[r2SCAN+rVV10] Im-3m Nb(110) on R-3c CaCO3(0001): shortest distance across = 2.10 Å, interface dipole = 3.18 eV
[r2SCAN+rVV10] Fm-3m Al(100) on Ia-3d Y3Al5O12(100): shortest distance across = 1.74 Å, interface dipole = 1.35 eV
[r2SCAN+rVV10] P63/mmc Sr(0001) on Fm-3m BaF2(111): shortest distance across = 2.47 Å, interface dipole = 1.55 eV
[r2SCAN+rVV10] P6/mmm vanadium diboride (10-11) on P63/m silicon nitride (10-10): shortest distance across = 1.54 Å, interface dipole = -0.681 eV